Calculated properties

Crystal; Symmetry; System; Functional; Plasma energy of the free electrons [eV]
barium tantalum oxide (Ba2Ta15O32); R-3, #148; -; r2SCAN, from the optical spectrum; 0.62
palladium germanide (PdGe2); Pnnm, #58; wavelength: 380, thickness: 10; r2SCAN+rVV10, from the optical spectrum; 5.29
MgPd2Si; Cmcm; -; r2SCAN, from the optical spectrum; 4.95
Ti2SiN; P63/mmc, #194; -; r2SCAN, from the optical spectrum; 4.94